With rev-vdW-DF2, we obtain for ordered Cs0.5Rb0.5CdBr3 in No. 225 (remark: doubtful: the cell and its end members may not have kept one structure) a mixing energy relative to CsCdBr3 and RbCdBr3 in the Pm-3m structure of 0.509 meV/atom.